First-principles data

Within strained cells' stresses (r²SCAN+rVV10), PtSiS (P2₁3, No. 198) (temperature: 900, bands: hse06, carriers: holes, doping: 19) is found to have a longitudinal modulus M passed to AMSET of 290 GPa.

Within strained cells' stresses (r²SCAN+rVV10), barium strontium bismuth iodide (BaSrBiI) (R3m, No. 160) (temperature: 900, bands: hse06, carriers: electrons, doping: 19) is found to have a longitudinal modulus M passed to AMSET of 41 GPa.

Within strained cells' stresses (r²SCAN), CuGaSnTe4 (I-4) (temperature: 600, bands: hse06, carriers: electrons, doping: 19) is found to have a longitudinal modulus M passed to AMSET of 57 GPa.

Within strained cells' stresses (r²SCAN+rVV10), MgPo (P6₃/mmc, No. 194) (temperature: 900, bands: hse06, carriers: electrons, doping: 19) is found to have a longitudinal modulus M passed to AMSET of 77 GPa.

Within strained cells' stresses (r²SCAN), Zn2AuInTe4 (Pmn21) is found to have a longitudinal modulus M passed to AMSET of 76 GPa.

Within strained cells' stresses (r²SCAN), zincospiroffite (Zn₂Te₃O₈) (temperature: 900, bands: hse06, carriers: electrons, doping: 19) is found to have a longitudinal modulus M passed to AMSET of 75 GPa.

Sn₃Te₂Se (Pnma, No. 62) (temperature: 900, bands: hse06, carriers: electrons, doping: 19) was studied in strained cells' stresses (r²SCAN+rVV10), where its longitudinal modulus M passed to AMSET equals 48 GPa.

Within strained cells' stresses (r²SCAN+U), lithium silver nickel oxide (LiAg₃Ni₂O₆) (C2/m, No. 12) (temperature: 600, bands: hse06, carriers: electrons, doping: 19) is found to have a longitudinal modulus M passed to AMSET of 213 GPa.

HgTe6 (C2) (temperature: 300, bands: hse06, carriers: holes, doping: 19) was studied in strained cells' stresses (r²SCAN+rVV10), where its longitudinal modulus M passed to AMSET equals 43 GPa.

Ca₇Sn₂Bi₂ intermetallic (R3̄m, No. 166) (temperature: 900, bands: hse06, carriers: holes, doping: 19) was studied in strained cells' stresses (r²SCAN), where its longitudinal modulus M passed to AMSET equals 55 GPa.

Bi₂AsS₂ (C2/m, No. 12) was studied in strained cells' stresses (r²SCAN+rVV10), where its longitudinal modulus M passed to AMSET equals 69 GPa.

Within strained cells' stresses (r²SCAN+rVV10), gallium telluride (Ga₂Te₅) (P2₁/c, No. 14) is found to have a longitudinal modulus M passed to AMSET of 39 GPa.

Sn₂SeS (Pmn2₁, No. 31) (temperature: 900, bands: hse06, carriers: holes, doping: 19) was studied in strained cells' stresses (r²SCAN), where its longitudinal modulus M passed to AMSET equals 47 GPa.

Within strained cells' stresses (r²SCAN+rVV10), Cd4Te3S (Pmm2) is found to have a longitudinal modulus M passed to AMSET of 65 GPa.

AuAlGeTe₄ (I4̄, No. 82) (temperature: 600, bands: hse06, carriers: holes, doping: 19) was studied in strained cells' stresses (r²SCAN+rVV10), where its longitudinal modulus M passed to AMSET equals 65 GPa.

Within strained cells' stresses (r²SCAN), lithium strontium niobium phosphide (Li₃Sr₂NbP₄) (P3̄m1, No. 164) (temperature: 900, bands: hse06, carriers: holes, doping: 19) is found to have a longitudinal modulus M passed to AMSET of 91 GPa.

Within strained cells' stresses (r²SCAN), GeAsTe (Pnna, No. 52) (temperature: 900, bands: hse06, carriers: electrons, doping: 19) is found to have a longitudinal modulus M passed to AMSET of 27 GPa.

cadmium zinc antimonide (CdZnSb₂) (P2₁/c, No. 14) was studied in strained cells' stresses (r²SCAN), where its longitudinal modulus M passed to AMSET equals 87 GPa.

CdSb₂Br₂ (R3̄m, No. 166) (temperature: 900, bands: hse06, carriers: electrons, doping: 19) was studied in strained cells' stresses (r²SCAN+D4), where its longitudinal modulus M passed to AMSET equals 32 GPa.

Within strained cells' stresses (r²SCAN+rVV10), Au₆Sn₇Si₃P₁₂ (C2, No. 5) is found to have a longitudinal modulus M passed to AMSET of 130 GPa.

Within strained cells' stresses (r²SCAN), Zn₂GeSe₄ (I4̄2m, No. 121) (temperature: 900, bands: hse06, carriers: electrons, doping: 19) is found to have a longitudinal modulus M passed to AMSET of 72 GPa.

chalcopyrite CuGaTe₂ (temperature: 300, carriers: holes, doping: 19) was studied in strained cells' stresses (r²SCAN+rVV10), where its longitudinal modulus M passed to AMSET equals 95 GPa.

GeSbTe₃ (R3̄, No. 148) (temperature: 600, bands: hse06, carriers: holes, doping: 19) was studied in strained cells' stresses (r²SCAN+rVV10), where its longitudinal modulus M passed to AMSET equals 45 GPa.

Cu3Au3Ta2Te8 (R3m) (temperature: 600, bands: hse06, carriers: holes, doping: 19) was studied in strained cells' stresses (r²SCAN), where its longitudinal modulus M passed to AMSET equals 57 GPa.